DFT results

We ran PBEsol on SrPbSeO6 (P312) and found that its formation energy is -1.33 eV atom⁻¹.
When Sc2CuAg (P4/mmm, No. 123) is calculated with PBEsol, the density ρ is 6.004 g/cm3, the mean nearest-neighbour (NN) spacing is 2.863 Å, the mean bond length at the Ag site for 8-fold coordination is 2.863 Å and the mean bond length at the Cu site for 8-fold coordination is 2.863 Å.
We ran sX-LDA on SrCuN (P42/mmc, No. 131) and found that its calculated VBM–CBM gap is 0.76 eV.
We ran r2SCAN on Li2PbGeS4 (I-42m) and found that its calculated smallest valence-to-conduction band gap at the same k-point is 2.713 eV.
When LaFe2P2 (I4/mmm, No. 139) (at 6 GPa) is calculated with HSE06 (remark: without LO-TO splitting), the highest optical phonon frequency at Γ is 439 cm⁻¹.
When In5Ga2As7 (R3m, No. 160) (in the In5Ga2P7 lattice) is calculated with PBEsol (remark: doubtful: the gap is so narrow that the bands may be crossed or inverted), the calculated VBM–CBM gap is 0.11 eV.
We ran r2SCAN on Hf4C3N (P4/mmm) and found that its phonon contribution to the basal-plane electrical resistivity at 300 K is 12.65 uOhm cm, its ρ_c (phonon-limited, 300 K) is 19.00 uOhm cm, its electron-phonon coupling constant λ is 0.336 and its average distance an electron travels between collisions at 300 K is 13.67 nm.
We ran vdW-DF-cx on ZrTiV2Si2 (P4mm, No. 99) and found that its electronic density of states near the Fermi level (within about 0.2 eV) is 0.513 states/eV per atom.
When LuAgSSe (R-3m, No. 166) (+3% isotropic strain within the (11-20) plane) is calculated with r2SCAN, the ε_s is 24.2.
We ran optB86b-vdW on Ra3BaO4 (Cmmm, No. 65) and found that its formation energy is -2.62 eV atom⁻¹.
We ran r2SCAN on EuCu2Sn2 (C2/m, No. 12) and found that its lowest q = 0 optical phonon frequency ν_opt (minus sign if imaginary) is 84.01 cm⁻¹.
We ran r2SCAN on TiNbVBi (I4/mmm, No. 139) and found that its electronic density of states near the Fermi level (within about 0.2 eV) is 0.712 states/eV per atom.